- (101̄4)-oriented Sc₂MgO surface (#166): r2SCAN meta-GGA work function φ 3.32 eV
- (001)-oriented Fe₈Co surface (#139): r2SCAN meta-GGA work function φ 3.75 eV